Computed values

| Compound | Space group | System | Method | Remark | Result |
|---|---|---|---|---|---|
| monoclinic iron silver sulfide Fe2AgS3 (001) | P21/c, No. 14 | t_film = 10.6 Å | DFT (PBEsol) | doubtful | average nearest-neighbor distance 2.186 Å; height difference between the highest and lowest nuclei in the film 9.402 Å; minimum distance between any two atoms 2.098 Å |
| tetragonal Cr-Mn-Al compound Cr2Mn3Al (110) | P4/mmm, No. 123 | t_film = 5.9 Å | r2SCAN meta-GGA | doubtful | surface formation energy 1.23 J/m² |
| monoclinic lutetium tantalate (LuTaO4) | P2/c, No. 13 | substitutional Rh impurity at the Lu site, 1-in-4 replacement | MACE-MPA-0 (machine-learned potential) | - | ΔE_sub 8.61 eV |
| HgZn2S2Se | R3m | (11-20) surface, 7.9 Å film | HSE06 hybrid DFT | - | surface formation energy 0.19 J/m² |
| monoclinic ordered WVS3.5Se0.5 | Cm, No. 8 | - | r2SCAN meta-GGA | - | mean density of states in a window of roughly ±0.4 eV centred on E_F 0.196 states/eV per atom; spin polarization near the Fermi level -52.32 %; maximum local spin moment 0.944 Bohr magnetons |
| La2AgBi | P4/mmm | neutral Ag-on-La antisite, 32-atom cell, from the pure elements | DFT (PBEsol) | - | defect formation enthalpy ΔH_f 1.42 eV |
| trigonal cobalt aluminum germanide Co2AlGe2 (0001) | P-3m1, No. 164 | t_film = 9.4 Å | v2-sregTM | - | calculated E_gap 0.00 eV |
| monoclinic ordered Ga2Si0.75Ge0.25O | C2, No. 5 | - | r2SCAN meta-GGA | - | mean bond length at the Si site for 4-fold coordination 2.367 Å; mean bond length at the Ge site for 4-fold coordination 2.396 Å |
| tetragonal Mn-Au-Ag compound MnAuAg | I4mm, No. 107 | - | r2SCAN+rVV10 | - | net magnetic moment μ 1.39 Bohr magnetons per atom |
| trigonal hafnium tantalum selenide Hf4TaSe10 | P-3m1, No. 164 | neutral interstitial F, 45-atom host supercell, chemical potentials taken from the elemental phases | rVV10 | - | defect formation enthalpy ΔH_f -1.86 eV |
| tetragonal Ba-Mg-Sn compound BaMg6Sn2 | P4/mmm, No. 123 | substitutional Li impurity at the Mg site (14-fold site), 1-in-24 replacement | r2SCAN meta-GGA | - | lattice parameter along the a axis 4.795 Å; c lattice constant 10.38 Å; average nearest-neighbor distance at the 14-coordinate dopant site 3.274 Å; per-atom volume change ΔV/V_0 -0.362 % |
| trigonal Ca2H3Br | P-3m1, No. 164 | neutral Ca vacancy, 54-atom host supercell, chemical potentials taken from the elemental phases | DFT-LDA | doubtful: it includes the strain energy of another functional's geometry | defect formation enthalpy ΔH_f 3.45 eV |
| trigonal scandium indium nitride ScIn5N6 | P3m1, No. 156 | neutral In vacancy (site 4 of 5), 36-atom supercell | r2SCAN0 | - | calculated largest energy gap near the Fermi level 1.410 eV; calculated energy of the lowest unoccupied state relative to the highest occupied state 1.410 eV; M_tot per cell 3 Bohr magnetons; maximum local spin moment 0.636 Bohr magnetons |
| La5NS4 | I4/mmm | - | MS1 | - | mean density of states in a window of roughly ±0.2 eV centred on E_F 0.431 states/eV per atom |
| trigonal CdHg5S2Te4 | P3m1, No. 156 | substitutional P impurity at the Te site (site 3 of 4), 1-in-12 replacement | r2SCAN meta-GGA | - | ΔE_sub 1.05 eV |
| TaWS2Se2 | - | substitutional Sb impurity at the Se site (next to 1 Ta and 2 W) in a sheet, 1-in-12 replacement | r2SCAN meta-GGA | doubtful | work function φ 5.78 eV |
| tetragonal Sc-Ni-In compound Sc2NiIn (110) | P4/mmm, No. 123 | t_film = 4.5 Å | r2SCAN meta-GGA | - | average nearest-neighbor distance 2.597 Å; height difference between the highest and lowest nuclei in the film 2.339 Å; minimum distance between any two atoms 2.432 Å |
| cubic strontium calcium silicide SrCaSi (110) | F-43m, No. 216 | t_film = 12.9 Å | MACE-MPA-0 (machine-learned potential) | - | surface formation energy 0.62 J/m² |
| D03 V3Al (110) | - | t_film = 4.2 Å | vdW-DF-C09 | - | mean density of states in a window of roughly ±0.2 eV centred on E_F 1.060 states/eV per atom |
| YAg2Si2 | I4/mmm | Ti substituting for Y, 1 in 5 | MS1 | doubtful | M_tot per cell 1.18 Bohr magnetons |
| Hf4TiC2N3 | Immm | (010) surface, 9.0 Å film | TM | - | calculated E_gap 0.00 eV |
| Ga2PAs | Cm | O substituting for P (site 1 of 2), under +2% of biaxial strain in the (010) plane ({110} on the underlying cubic axes), 25% O | WC | - | calculated energy of the lowest unoccupied state relative to the highest occupied state 0.000 eV |
| Zn2WO4 | C2/c | (001) surface, 4.3 Å film | r2SCAN meta-GGA | doubtful: the cells may differ in a second way, such as a distortion that only some of them made, so their differences needn't come from the stated change | calculated smallest direct gap 1.394 eV |
| Y4N2STe2 | C2/m | - | DFT (PBEsol) | - | lowest zone-centre optic mode frequency (negative when imaginary) 70.28 cm^-1 |